## w-aluminum nitride, Ni interstitial migration, path: the lowest for long-range travel within one plane, charge 0
r2SCAN results
remark: not checked against measurements
diffusion barrier at -1.5% volume change under isotropic (hydrostatic) strain: 0.973 eV
diffusion barrier at +1.5% volume change under isotropic (hydrostatic) strain: 0.929 eV
migration energy at -2% biaxial strain in the (001) plane: 0.923 eV
migration energy at +2% biaxial strain in the (001) plane: 0.916 eV
lowest migration barrier over all orientations with uniaxial stress along [100] giving -1% strain: 0.930 eV
lowest migration barrier over all orientations with uniaxial stress along [100] giving +1% strain: 0.923 eV